DFT results

With dielectric-dependent PBE0, we obtain for Si covered by a-Be$_{2}$Nb$_{2}$O$_{7}$ (remark: a learned potential made the glass; this method failed its lab check) a computed insulator gap of 5.556 eV.